When Ti at the Σ5(001) twist GB in fcc Al (1.25 solute atoms per nm²) is calculated with RPBE (remark: the same calculation in r2SCAN missed its lab check), the lowest segregation energy E_seg,min with respect to the most stable solute site in bulk Al (negative if bound) is -0.22 eV.